Simulation summary

At the DFT-PBE level, orthorhombic ordered Sn₀.₇₅Ge₀.₂₅O₂ (Immm, #71) (uniaxial strain ε = +1.5% along [010]) shows a lattice constant a of 6.277 Å, a lattice constant b of 6.812 Å, a lattice constant c of 6.744 Å, a density of 6.412 g/cm³, a mean distance to the nearest neighbour of 2.001 Å and a shortest distance from Sn to its first shell of neighbours of 2.061 Å.